Calculated properties

Bis(ethylcyclopentadienyl)ruthenium adsorbed on a full inhibitor layer of 1,2,4-triazole (bound by triazole + NH2* → C2H2N3* + NH3; 3.4 per nm²), less one molecule per cell, on amorphous Si3N4 surface with 4.3 NH2 nm⁻² and 4.3 NH nm⁻² (cell footprint 1.16 nm²) was studied in transition-state theory on HSE06-D3(BJ)//r2SCAN+rVV10 (remark: not checked against measurements; one patch of a glass that a learned potential made; the slab has a lower form; with estimated vibrations), where its Arrhenius parameter Ea of molecular desorption at 250 °C equals 1.02 eV, its common logarithm of k_des in s⁻¹ for the molecularly adsorbed species leaving intact at 150 °C equals 6.1, its common logarithm of k_des in s⁻¹ for the molecularly adsorbed species leaving intact at 250 °C equals 8.5 and its common logarithm of k_des in s⁻¹ for the molecularly adsorbed species leaving intact at 350 °C equals 10.0.

the gas-phase dissociation TiF(NMe2) → Ti(NMe2) + F was studied in B2GP-PLYP-D3(BJ)//ωB97X-D3(BJ) (remark: not checked against measurements; a ground state's spin is unsure), where its ΔE_diss(0 K) equals 6.56 eV.